Simulation summary

[r²SCAN+rVV10] cubic HfO2 (111) slab model (space group P-43m, 5 cation layers, no substrate), at +1.5% biaxial strain, bare, held to its symmetry (remark: not checked against measurements): in-plane stress along the 7.27 Å cell edge in the bulk crystal at the same strain (tensile positive) = 4.19 GPa, in-plane stress perpendicular to the 7.27 Å cell edge in the bulk crystal at the same strain (tensile positive) = 4.20 GPa, bulk shear stress magnitude τ at the same strain (in-plane, along the 7.27 Å cell edge) = 0.00 GPa